Calculated properties

Task: estimate the HSE result for trigonal Mn2I3Br (#156).
Answer: calculated minimum direct energy gap 3.45 eV

Task: estimate the r²SCAN result for hexagonal AgSrSb (#194).
Answer: calculated band gap Eg 0.25 eV

Q: What does GGA-PBEsol give for ThTcSi (P4/nmm)?
A: The calculated band gap Eg is 0.00 eV.

Q: What does r²SCAN give for tetragonal RhCsSb (#129)?
A: The r2SCAN electron-phonon resistivity at room temperature in the lowest-resistivity direction is 30.03 μΩ cm, the ratio of the largest to the smallest principal resistivity calculated with r2SCAN is 5.87, the ρph(77 K) from Ziman's formula with r2SCAN is 8.60 μΩ cm, the r2SCAN phonon-limited TCR at room temperature is 0.346 % per K, the r2SCAN Drude scattering time τ at room temperature is 16.0 fs and the r2SCAN plasma frequency is 2.72 eV.

Q: What does GGA-PBEsol give for tetragonal Hg4Pd2MgNa3 (#127) (wavelength: 633, thickness: 10)?
A: The lowest plasma energy Ep over electric-field directions is 3.78 eV, the Ep,mid/Ep,max of the three principal plasma energies is 0.81, the R at 633 nm is 70 %, the plasmonic FOM (−Re ε/Im ε) at 633 nm is 0.89, the CIELAB L* is 86 and the redness (a*) is 0.00.

Q: What does r²SCAN give for orthorhombic Sn2SeS (#26)?
A: The DOS effective mass of electrons mde is 0.45 m_e, the m*e along the lightest axis is 0.15 m_e, the maximum directional electron effective mass is 0.53 m_e, the vertical energy gap from the conduction band edge to the next band up is 0.84 eV, the density of states effective mass of holes mdh is 0.63 m_e and the lowest hole effective mass in any crystal direction is 0.18 m_e.

Task: estimate the r2SCAN+rVV10 result for monoclinic B2CN2 (#8).
Answer: theoretical density 2.30 g/cc, energy relative to competing phases 110 meV per atom and cohesive energy (E_coh) 7.00 eV per atom

Task: estimate the r²SCAN result for tetragonal Ir5Hf3B2 (#127).
Answer: TD-DFT reflectivity R at λ = 58.4 nm 22.4 %, TD-DFT reflectivity R at λ = 30.4 nm 3.84 %, TDDFT absorption depth at 58.4 nm 6.2 nm and TDDFT absorption depth at 30.4 nm 7.6 nm